Task: estimate the RPA@r2SCAN result for Ca2PdPtH8 in No. 12.
Answer: CaPtH4–CaPdH4 mixing energy (Immm endmembers as reference) 0.801 meV/atom